Relaxed structures from a DFT study of these cases:
- an O vacancy with added NH near the interface of amorphous SiO2 on β-Ga2O3(-201)
- an O vacancy near the interface of amorphous SiO2 on β-Ga2O3(-201)

They can include metastable forms and reference structures, such as a clean host or a free molecule. Learned potentials proposed many of the starting structures, and made any amorphous part.

A periodic cell (Ga60HNO155Si33, charge +5, net moment 1 μB), relaxed in HSE06:
250
Lattice="10.5862 0 0 0.3246 10.5813 0 0 0 27.0751" pbc="T T T"
Ga 8.031 0.585 0.326
Ga 4.127 6.803 0.307
Ga 10.333 2.878 0.533
Ga 1.795 4.778 0.64
O 9.793 1.122 0.842
O 3.544 5.155 0.935
O 5.849 7.162 0.9
O 8.091 9.403 0.902
O 8.999 6.514 1.027
O 1.471 3.055 1.131
O 2.08 0.383 1.202
Ga 6.413 8.833 1.175
O 10.78 8.883 1.239
O 6.983 1.629 1.4
O 3.075 8.001 1.355
O 4.192 2.401 1.508
O 6.339 4.488 1.481
O 5.194 10.124 1.467
O 9.16 3.822 1.551
O 0.89 5.973 1.675
Ga 0.166 0.073 2.224
Ga 7.516 3.233 2.209
Ga 9.077 8.448 2.241
Ga 4.619 4.225 2.283
Ga 6.687 6.135 2.299
Ga 3.559 9.614 2.305
Ga 5.448 1.129 2.372
Ga 2.398 2.086 2.43
Ga 1.503 7.565 2.37
Ga 9.76 5.446 2.468
O 7.258 7.983 2.943
O 0.795 1.501 3.332
O 1.771 9.331 3.283
O 9.582 10.04 3.26
O 3.568 0.81 3.379
O 5.745 2.851 3.404
O 3.049 3.651 3.375
O 8.037 5.309 3.421
O 5.176 5.724 3.417
O 10.105 7.286 3.384
O 4.568 8.601 3.641
O 6.427 0.101 3.672
O 8.525 2.305 3.668
O 0.179 4.391 3.727
O 2.366 6.553 3.755
Ga 8.115 0.596 4.138
Ga 10.239 2.704 4.143
Ga 1.895 4.835 4.153
Ga 4.08 6.932 4.187
Ga 6.26 9.011 4.179
Ga 3.519 0.938 5.23
Ga 5.695 3.06 5.218
Ga 7.886 5.191 5.238
Ga 10.036 7.302 5.23
Ga 1.633 9.422 5.154
O 1.11 7.789 5.841
O 3.297 9.865 5.811
O 5.179 1.41 5.874
O 7.357 3.547 5.884
O 9.546 5.653 5.902
O 0.161 0.007 6.017
O 7.996 0.699 6.037
O 10.188 2.794 6.042
O 1.776 4.917 6.043
O 8.854 8.489 5.997
O 6.133 9.137 6.021
O 2.377 2.121 6.072
O 4.571 4.228 6.093
O 6.724 6.361 6.055
O 3.952 7.044 6.053
Ga 6.225 0.322 7.026
Ga 0.801 1.538 7.008
Ga 8.428 2.425 7.018
Ga 2.985 3.68 7.03
Ga 10.629 4.545 7.035
Ga 5.154 5.799 7.024
Ga 2.172 6.687 7.004
Ga 7.33 7.907 7.031
Ga 4.337 8.793 7.015
Ga 9.517 10.004 6.999
O 3.374 5.436 8.037
O 5.574 7.558 8.021
O 7.726 9.672 8.042
O 9.611 1.21 8.075
O 1.226 3.33 8.112
O 0.659 6.07 8.127
O 2.8 8.203 8.082
O 4.987 10.324 8.063
O 6.891 1.85 8.172
O 9.096 3.912 8.152
O 1.772 0.504 8.33
O 8.358 6.857 8.335
O 10.49 8.966 8.321
O 3.98 2.644 8.388
O 6.175 4.756 8.406
Ga 7.925 5.146 8.74
Ga 3.486 0.922 8.806
Ga 5.688 3.047 8.812
Ga 1.62 9.385 8.822
Ga 10.073 7.264 8.852
Ga 3.17 5.663 9.829
Ga 5.415 7.76 9.824
Ga 9.504 1.36 9.89
Ga 1.099 3.476 9.938
Ga 7.561 9.842 9.86
O 4.847 6.095 10.378
O 7.095 8.161 10.453
O 9.204 10.345 10.491
O 0.524 1.868 10.6
O 2.764 4.016 10.582
O 4.283 8.934 10.592
O 3.336 1.125 10.679
O 7.849 5.154 10.69
O 2.119 6.884 10.687
O 9.94 7.327 10.746
O 1.414 9.484 10.701
O 6.054 0.376 10.761
O 5.586 3.263 10.879
O 10.653 4.674 10.978
O 8.399 2.404 11.278
Ga 6.032 5.085 11.288
Ga 3.627 2.725 11.609
Ga 8.158 7.104 11.612
Ga 10.322 9.209 11.601
Ga 2.81 8.411 11.674
Ga 6.636 1.777 11.805
Ga 0.795 6.232 11.79
Ga 4.778 10.346 11.771
Ga 1.575 0.722 11.894
Ga 9.095 4.196 11.862
O 6.463 6.428 12.477
O 10.489 0.224 12.64
O 8.796 8.675 12.562
O 3.088 10.053 12.622
O 4.868 1.622 12.734
O 2.165 2.391 12.81
O 3.774 7.281 12.893
O 0.777 7.842 12.912
Ga 9.26 1.467 13.002
O 8.933 5.867 12.997
O 1.854 5.276 13.136
O 5.791 9.415 13.123
O 7.554 0.828 13.268
O 9.886 3.165 13.263
O 5.155 4.274 13.455
Ga 7.558 9.56 13.521
Ga 5.504 7.63 13.603
H 4.718 1.538 13.682
Ga 1.1 3.647 13.684
N 6.247 3.809 13.719
Ga 3.061 6.347 14.265
Si 8.364 6.519 14.447
O 7.301 7.779 14.44
Si 0.448 7.939 14.519
O 0.727 9.442 14.942
O 9.686 7.235 15.052
O 1.54 6.927 15.247
O 7.743 5.271 15.313
O 4.591 7.209 15.258
O 0.673 4.218 15.365
Si 6.82 3.965 15.5
O 9.113 0.418 15.626
O 7.466 2.522 15.695
O 2.966 5.241 16.017
Si 1.29 5.468 16.111
Si 0.342 10.462 16.149
O 5.395 4.163 16.187
O 1.003 1.156 16.323
Si 7.971 1.192 16.525
O 3.072 2.812 16.527
Si 4.67 7.954 16.735
Si 3.915 4.133 16.848
O 3.703 9.266 16.802
O 6.724 0.243 16.898
O 6.21 8.392 17.01
Si 1.964 1.961 17.385
O 0.53 5.883 17.405
O 0.344 9.523 17.431
O 8.788 1.662 17.802
O 4.103 7.026 17.929
Si 6.591 9.65 17.983
O 2.912 0.968 18.186
O 7.954 4.107 18.177
Si 3.63 10.006 18.28
O 1.154 2.914 18.396
O 4.046 4.525 18.39
O 6.243 6.014 18.843
O 8.895 6.402 18.839
O 5.189 9.949 18.776
Si 8.323 2.711 18.941
Si 10.504 6.247 18.876
Si 4.641 5.936 19.006
Si 0.792 9.182 18.965
O 7.82 9.381 18.989
O 2.391 9.385 19.123
Si 7.681 5.39 19.17
O 0.554 7.635 19.304
O 6.93 2.198 19.563
Si 0.501 3.429 19.816
O 0.395 5.04 19.803
O 10.328 10.08 19.81
O 9.589 2.824 19.919
Si 8.792 9.722 20.27
O 4.134 6.152 20.499
O 7.695 4.833 20.666
Si 6.714 1.525 21.036
O 7.813 0.356 21.078
O 5.21 0.958 21.122
O 1.355 3.033 21.091
O 8.965 8.493 21.299
O 3.108 10.335 21.712
O 7.094 2.661 22.116
Si 7.092 4.279 22.076
Si 4.235 5.648 22.061
Si 3.98 0.804 22.158
O 5.55 4.723 22.184
O 3.396 2.27 22.433
Si 2.214 3.347 22.428
O 2.887 4.814 22.404
O 0.758 8.797 22.527
Si 9.708 8.606 22.746
Si 2.026 9.785 22.837
O 4.422 6.902 23.054
O 8.073 4.874 23.195
O 1.063 0.564 23.406
O 9.252 7.276 23.545
O 9.127 9.942 23.476
O 4.619 0.296 23.552
O 1.252 3.133 23.741
O 2.972 9.187 24.002
Si 8.182 6.189 24.126
O 6.69 6.723 24.325
Si 0.715 1.756 24.396
Si 5.149 7.145 24.498
Si 4.305 9.886 24.633
O 9.716 1.614 24.685
Si 8.863 0.21 24.835
O 5.317 8.702 24.977
O 8.698 5.74 25.583
O 4.243 6.461 25.633
O 7.557 0.638 25.659
O 1.38 1.516 25.893
O 9.896 9.732 25.883
O 3.613 0.134 25.993
O 10.794 7.24 26.271
O 1.777 9.411 26.337
Si 2.138 0.262 26.611
Si 0.34 8.793 26.639
O 0.166 4.636 26.679
Si 9.786 6.027 26.701
